We ran rev-vdW-DF2 on a Ru_Bi center in BGO (Bi4Ge3O12) (1/8 substitution) and found that its net spin moment of the cell is 0.999 μB and its largest spin moment on one atom is 0.804 μB.
When a neutral Al vacancy (site 2 of 5) in GaAl5N5P (space group Cm) (36-atom cell) is calculated with SOGGA, the net spin moment of the cell is 0.999 μB and the largest spin moment on one atom is 0.204 μB.
We ran DFT-PBEsol on a Co_Ca center in ilmenite-type CaSnO3 (1/8 substitution) and found that its net spin moment of the cell is 3 μB and its largest spin moment on one atom is 2.517 μB.
We ran SOGGA on a neutral Va_Zr center (site 2 of 2) in trigonal Pb3Zr2TiO9 (space group P3m1) (30-site supercell) (remark: doubtful: the moment doesn't fit the electron count, so bands are partly filled on this k-mesh) and found that its net spin moment of the cell is 3.419 μB and its largest spin moment on one atom is 0.818 μB.
We ran MS-PBEl on a Br_O center (3-fold site) in fergusonite GdNbO4 (1/16 substitution) and found that its net spin moment of the cell is 29 μB and its largest spin moment on one atom is 6.830 μB.
When an As_P center (site 2 of 2) in monoclinic LiTiP2O7 (space group P21) (1/8 substitution) is calculated with DFT-PBEsol, the net spin moment of the cell is 2 μB and the largest spin moment on one atom is 0.672 μB.
When Na substituting for Cr in rock-salt CrN (space group Fm-3m) (1 in 16) is calculated with DFT (r2SCAN) (remark: not the ground state; doubtful), the net spin moment of the cell is 42.48 μB.
When a Ti_Mg center in chalcopyrite MgSiP2 (space group I-42d) (1/8 substitution) is calculated with DFT (r2SCAN), the net spin moment of the cell is 2 μB and the largest spin moment on one atom is 1.358 μB.
When Ta substituting for Te in TeO3 (space group R-3c) (1 in 8) is calculated with r²SCAN+D3(BJ), the net spin moment of the cell is 1 μB and the largest spin moment on one atom is 0.056 μB.
We ran hybrid DFT (HSE06) on a Bi_V center in paramontroseite VO2 (space group Pnma) (1/8 substitution) and found that its net spin moment of the cell is 6 μB and its largest spin moment on one atom is 1.072 μB.
When a neutral Va_Se center (site 1 of 3) in monoclinic Mo4S4Se3Te (space group Cm) (24-site supercell) is calculated with rVV10 (remark: doubtful), the net spin moment of the cell is 0.124 μB and the largest spin moment on one atom is 0.042 μB.
When a neutral P vacancy (site 2 of 2) in MgP2 (space group Pna21) (48-atom cell) is calculated with r²SCAN+D4, the net spin moment of the cell is 1 μB and the largest spin moment on one atom is 0.216 μB.
We ran DFT-PBEsol on a neutral H vacancy (4-fold site) in CsNa2H3 (space group Immm) (30-atom cell) and found that its net spin moment of the cell is 1 μB and its largest spin moment on one atom is 0.017 μB.
When an Au_Si center in pyrite-type SiN2 (1/8 substitution) is calculated with BLYP, the net spin moment of the cell is 1 μB and the largest spin moment on one atom is 0.343 μB.
We ran DFT (r2SCAN) on an Al_P center in tetragonal CuPN2 (space group I-42d) (1/8 substitution) and found that its net spin moment of the cell is 2 μB and its largest spin moment on one atom is 0.207 μB.
We ran DFT (r2SCAN) on a Ru_Cd center in stannite Cu2CdSiTe4 (1/4 substitution) (remark: doubtful: the moment doesn't fit the electron count, so bands are partly filled on this k-mesh) and found that its net spin moment of the cell is 0.815 μB and its largest spin moment on one atom is 0.565 μB.
When a neutral Va_Ru center in tetragonal RuRhCo (space group I4mm) (27-site supercell) is calculated with DFT-PBEsol (remark: doubtful), the net spin moment of the cell is 10.31 μB.
When a neutral O vacancy (site 5 of 5) in Fe2B2O5 (space group P-1) (36-atom cell) is calculated with HISS, the net spin moment of the cell is 32 μB and the largest spin moment on one atom is 3.601 μB.
We ran DFT-PBEsol on a neutral Rb vacancy in Cs3RbHg2Sn2 (space group Pm) (32-atom cell) (remark: doubtful: the moment doesn't fit the electron count, so bands are partly filled on this k-mesh) and found that its net spin moment of the cell is 0.747 μB and its largest spin moment on one atom is 0.040 μB.
We ran DFT (r2SCAN) on a neutral Va_O center (2-fold site) in tetragonal MnHfAs2O8 (space group I-4m2) (36-site supercell) (remark: not the ground state) and found that its net spin moment of the cell is 15 μB and its largest spin moment on one atom is 4.431 μB.
We ran DFT (r2SCAN) on an As_Ge center in cubic Fe13Ge3 (space group Pm-3m) (1/6 substitution) (remark: doubtful) and found that its net spin moment of the cell is 66.52 μB.
When a Ru_Ga center (site 2 of 2) in rhombohedral In5Ga2P7 (space group R3m) (1/6 substitution) is calculated with BLYP, the net spin moment of the cell is 0.985 μB and the largest spin moment on one atom is 0.473 μB.
We ran DFT (r2SCAN) on a Sn_As center in orthorhombic InGa3P2As2 (space group Amm2) (1/8 substitution) (remark: doubtful) and found that its net spin moment of the cell is 0.222 μB and its largest spin moment on one atom is 0.033 μB.
We ran optPBE-vdW on a Ga_Zn center in triclinic BaZnP2O7 (space group P-1) (1/4 substitution) and found that its net spin moment of the cell is 1 μB and its largest spin moment on one atom is 0.436 μB.